According to PBEsol+DMFT, tetragonal ScCu₂Co (space group P4/mmm, no. 123) has a largest persistent d-electron local moment in the paramagnet of 0.053 μ_B, a largest instantaneous d-shell moment m_inst of 1.367 μ_B and a quasiparticle mass enhancement of 1.064. At the PET-OMat-S (machine-learned potential) level, Be2Cd3Se2Te3 (space group R3m) shows a lowest optical-branch frequency at the BZ center (negative for an imaginary mode) of 25.82 cm-1. At the PET-OMat-S (machine-learned potential) level, tetragonal La₄Al₂O (space group I4/mmm, no. 139) (+3.6% shear strain between [110] and [001]) shows a strain energy Es of 1.203 meV per atom and a shear stress component of 0.332 GPa. At the r²SCAN level, monoclinic Ag₂CdSiSe₂Te₂ (space group Cm, no. 8) shows a hole effective mass mh* harmonically averaged over directions of 0.489 m_0 and a total-energy difference E − E(ordered Fmm2) of -4.349 meV per atom. At the HSE level, trigonal MgSb₄Te₇ (space group P-3m1, no. 164) shows a computed band-gap energy of 0.57 eV. According to r²SCAN, triclinic La₂Y₃PdPt (space group P-1, no. 2) has a longest center-to-vertex distance in the Y coordination polyhedron of 3.034 Å. At the GGA-PBEsol level, tetragonal Fe₄CoSn₄ (space group I4/m, no. 87) shows a computed band-gap energy of 0.00 eV. At the r²SCAN level, orthorhombic CuMnZrS₄ (space group Imma, no. 74) shows a unit-cell edge length a of 7.262 Å, a cell parameter along the b axis of 7.298 Å, a c-axis lattice parameter of 10.16 Å, a ρ of 4.171 g cm⁻³ and an average nearest-neighbor distance of 2.353 Å. At the r²SCAN level, NpRh2Ge2 (space group I4/mmm) (+4.5% uniaxial strain along [001], other dimensions held) shows a net magnetic moment μ of 0.88 μ_B/atom. According to GGA-PBEsol, rhombohedral NaRhF₆ (space group R-3, no. 148) has a formation energy of -1.77 eV per atom. At the GGA-PBEsol level, rhombohedral CoAg₂Al₂ (space group R3m, no. 160) (no spin) (remark: doubtful) shows a c-axis lattice parameter of 32.21 Å. According to HSE, tetragonal RuCu₄Ni₄ (space group I4/mmm, no. 139) has a near-Fermi-level density of states (DOS, window half-width ≈ 0.2 eV) of 0.291 states/eV per atom, a DOS spin polarization near EF of -23.57 % and a largest local spin magnetic moment μ_spin of 1.735 μ_B.